r2SCAN+rVV10 predicts that HfO₂:Ni (Pca2₁, 6.25% cation-site substitution, 3.12% of O sites vacant for charge balance) (unstressed, disorder represented by a single Hf₃₀Ni₂O₆₂ quasirandom cell) (remark: not checked against measurements) has a Hill bulk modulus of 218 GPa and a Hill shear modulus of 104 GPa.
r2SCAN+rVV10 gives polar orthorhombic (Pca21) ZrO2 with La on 6.25% of the cation sites and W on 3.12% of the cation sites (stress-free, one quasi-random Zr29La2WO64 cell) (remark: not checked against measurements) a Hill bulk modulus of 190 GPa and a Hill shear modulus of 98 GPa.
r2SCAN+rVV10 predicts that P42/nmc tetragonal HfO₂, Yb on 6.25% of cation sites, compensating O vacancies on 1.56% of O sites (unstressed, disorder represented by a single Hf₃₀Yb₂O₆₃ quasirandom cell) (remark: not checked against measurements) has a Hill bulk modulus of 205 GPa and a Hill shear modulus of 67 GPa.
r2SCAN+rVV10 gives Al-doped monoclinic HfO₂ (P21/c) with Al on 12.5% of cation sites and charge-compensating vacancies on 3.12% of O sites (unstressed, disorder represented by a single Hf₂₈Al₄O₆₂ quasirandom cell) (remark: not checked against measurements) a Hill bulk modulus of 175 GPa and a Hill shear modulus of 95 GPa.
r2SCAN+rVV10 gives Ge-doped monoclinic ZrO₂ (P21/c) with 6.25% of cation sites doped and uncompensated O vacancies on 1.56% of O sites (unstressed, disorder represented by a single Zr₃₀Ge₂O₆₃ quasirandom cell) (remark: not checked against measurements) a Hill bulk modulus of 173 GPa and a Hill shear modulus of 84 GPa.
r2SCAN+rVV10 gives P42/nmc tetragonal Hf₀.₅Zr₀.₅O₂, Ga on 18.8% of cation sites, compensating O vacancies on 4.69% of O sites (unstressed, disorder represented by a single Hf₁₃Zr₁₃Ga₆O₆₁ quasirandom cell) (remark: not checked against measurements; the tetragonal cell is distorted, and is tetragonal only on average) a Hill bulk modulus of 184 GPa and a Hill shear modulus of 73 GPa.
DFT-LDA gives Hf₀.₅Zr₀.₅O₂:Ba (Pca2₁, 3.12% cation-site substitution, 1.56% of O sites vacant for charge balance) (unstressed, disorder represented by a single Zr₁₆Hf₁₅BaO₆₃ quasirandom cell) (remark: not checked against measurements) a Hill bulk modulus of 213 GPa and a Hill shear modulus of 107 GPa.
r²SCAN predicts that polar orthorhombic (Pca21) Hf0.5Zr0.5O2 with La on 12.5% of the cation sites, Ge on 6.25% of the cation sites and compensating vacancies on 3.12% of the O sites (stress-free, one quasi-random Hf13Zr13La4Ge2O62 cell) (remark: not checked against measurements) has a Hill bulk modulus of 177 GPa and a Hill shear modulus of 71 GPa.
DFT-LDA gives polar orthorhombic (Pca21) HfO₂ with Y on 6.25% of the cation sites and Ta on 6.25% of the cation sites (unstressed, disorder represented by a single Hf₂₈Y₂Ta₂O₆₄ quasirandom cell) (remark: not checked against measurements) a Hill bulk modulus of 234 GPa and a Hill shear modulus of 117 GPa.
r2SCAN+rVV10 gives gadolinium- and scandium-doped Pca2_1 Hf₀.₅Zr₀.₅O₂ with the two dopants on 6.25% and 6.25% of the cation sites respectively and 3.12% of the O sites vacant for charge compensation (unstressed, disorder represented by a single Hf₁₄Zr₁₄Gd₂Sc₂O₆₂ quasirandom cell) (remark: not checked against measurements; the polar phase is strongly distorted) a Hill bulk modulus of 206 GPa and a Hill shear modulus of 88 GPa.
r2SCAN+rVV10 predicts that P42/nmc tetragonal ZrO₂, Ni on 3.12% of cation sites, compensating O vacancies on 1.56% of O sites (unstressed, disorder represented by a single Zr₃₁NiO₆₃ quasirandom cell) (remark: not checked against measurements) has a Hill bulk modulus of 185 GPa and a Hill shear modulus of 67 GPa.
r2SCAN+rVV10 predicts that Ba-doped monoclinic Hf₀.₅Zr₀.₅O₂ (P21/c) with Ba on 6.25% of cation sites and charge-compensating vacancies on 3.12% of O sites (unstressed, disorder represented by a single Hf₁₅Zr₁₅Ba₂O₆₂ quasirandom cell) (remark: not checked against measurements) has a Hill bulk modulus of 157 GPa and a Hill shear modulus of 90 GPa.
r2SCAN+rVV10 gives ZrO₂:Er (Pca2₁, 12.5% cation-site substitution, 3.12% of O sites vacant for charge balance) (unstressed, disorder represented by a single Zr₂₈Er₄O₆₂ quasirandom cell) (remark: not checked against measurements; a more distorted form of the stress-free polar phase is lower) a Hill bulk modulus of 208 GPa and a Hill shear modulus of 92 GPa.
GGA-PBEsol predicts that ZrO₂:Fe (Pca2₁, 18.8% cation-site substitution, 4.69% of O sites vacant for charge balance) (unstressed, disorder represented by a single Zr₂₆Fe₆O₆₁ quasirandom cell) (remark: not checked against measurements; the gap is narrow, which makes responses unsure) has a Hill bulk modulus of 147 GPa and a Hill shear modulus of 70 GPa.
r2SCAN+rVV10 predicts that tetragonal Hf₀.₅Zr₀.₅O₂:Ce (P42/nmc, Ce at 6.25% of cations) (unstressed, disorder represented by a single Hf₁₅Zr₁₅Ce₂O₆₄ quasirandom cell) (remark: not checked against measurements) has a Hill bulk modulus of 197 GPa and a Hill shear modulus of 72 GPa.
GGA-PBEsol predicts that polar orthorhombic (Pca21) ZrO2 with Al on 3.12% of the cation sites and F on 1.56% of the anion sites (stress-free, one quasi-random Zr31AlO63F cell) (remark: not checked against measurements) has a Hill bulk modulus of 200 GPa and a Hill shear modulus of 99 GPa.